Computed values

| Formula | Symmetry | Method | Bulk elastic modulus [GPa] |
|---|---|---|---|
| TaMn | Pm-3m | r2SCAN meta-GGA | 253 |
| AuMg5 | P-62m | PET-OMat-S (machine-learned potential) | 47 |
| Ir1 Li1 Se2 | P-3m1 | DFT (PBEsol) | 67 |
| NbNi | #11 | HSE06 hybrid DFT | 204 |